Computed values

| Crystal | Case | Theory | Remark | Result |
|---|---|---|---|---|
| otherwise H-covered Si(110) | reaction BCl3(g) → BCl2* + Cl* (dissociative adsorption) at two bonded surface atoms (bare Si and bare Si), 1.25 nm² cell | transition-state theory on RPBE//r2SCAN+rVV10 | r2SCAN+rVV10 missed its lab check on barriers; a barrierless path may exist | log rate (base 10, s⁻¹ per free site) with the gas at 1 Torr as the initial state, at 400 °C -1.3; log rate (base 10, s⁻¹ per free site) with the gas at 1 Torr as the initial state, at 600 °C -0.5; log rate (base 10, s⁻¹ per free site) with the gas at 1 Torr as the initial state, at 800 °C 0.1; log rate (base 10, s⁻¹ per free site) with the gas at 1 Torr as the initial state, at 1000 °C 0.5 |
| bare silicon (001) wafer surface, 2×1 reconstructed | reaction SiH3CH3(g) → SiH2CH3* + H* (dissociative adsorption; SiH2CH3 goes to the Ge atom and H to the Si atom) at the two atoms of one dimer (bare Si and bare Ge), 2.36 nm² cell | transition-state theory on RPBE//r2SCAN+rVV10 | r2SCAN+rVV10 missed its lab check on barriers | log rate (base 10, s⁻¹ per free site) with the gas at 1 Torr as the initial state, at 400 °C -1.6; log rate (base 10, s⁻¹ per free site) with the gas at 1 Torr as the initial state, at 600 °C -0.8; log rate (base 10, s⁻¹ per free site) with the gas at 1 Torr as the initial state, at 800 °C -0.2; log rate (base 10, s⁻¹ per free site) with the gas at 1 Torr as the initial state, at 1000 °C 0.2 |
| α-cristobalite SiO2(101) with 4.9 single silanols per nm² | reaction O-InMe2* + NH2 → O-InMe(CH2)* + NH3 (hydrogen abstraction by a radical; following O-H* + InMe3 → O-InMe2* + CH4; the grafted In is bonded to one O and one OH of the surface), 1.63 nm² cell | transition-state theory on HSE06-D3(BJ)//r2SCAN+rVV10 | not checked against measurements; depends by tenths of an eV on whether the radical is hydrogen-bonded; depends on whether the radical takes a hydrogen bond | lg(r/s⁻¹) per vacant site for reaction from the gas phase at 100 °C and 1 Torr 0.6; lg(r/s⁻¹) per vacant site for reaction from the gas phase at 200 °C and 1 Torr 1.1; lg(r/s⁻¹) per vacant site for reaction from the gas phase at 300 °C and 1 Torr 1.5; lg(r/s⁻¹) per vacant site for reaction from the gas phase at 400 °C and 1 Torr 1.8; log10 of the first-order rate constant in s⁻¹ for barrier crossing from the adsorbed state at 100 °C 7.5; log10 of the first-order rate constant in s⁻¹ for barrier crossing from the adsorbed state at 200 °C 8.4 |